When the (10-11) facet of Rh3Sb2Te6 (R-3) is calculated with RPBE, the ΔE_S (RPBE) is 0.25 eV.
When the (100) surface of Ag11Sb (Cmcm) is calculated with RPBE, the ΔE_S (RPBE) is -0.13 eV.